Computed values

Ag3Pd3Sb2 (space group I-4m2)
functional: MACE-MPA-0 (machine-learned potential)
E_form: -0.2 eV/atom

Pb4HgNi (space group I422)
functional: PET-OMat-S (machine-learned potential)
E_form: 0.1 eV/atom

LuYLa4O9 (space group Cm)
functional: DFT (PBEsol)
E_form: -3.5 eV/atom

AlGaInAs3 (space group P3m1)
functional: DFT (r2SCAN)
E_form: -0.5 eV/atom

cubic WLiO3 (space group Pm-3m)
functional: LAK
remark: doubtful: it includes the strain energy of another functional's geometry
E_form: -2.2 eV/atom

TaRbCs2Se8 (space group I-42m)
functional: DFT (r2SCAN)
E_form: -0.9 eV/atom

Ti2CaBaO6 (space group Pmm2)
functional: PW91
remark: doubtful: it includes the strain energy of another functional's geometry
E_form: -3.1 eV/atom

tungsten disulfide (WS2) (space group Pnma)
functional: MACE-MPA-0 (machine-learned potential)
E_form: -0.3 eV/atom
lab value: WS2 (C7, P63/mmc): formation enthalpy -259.4 kJ/mol (298.15 K)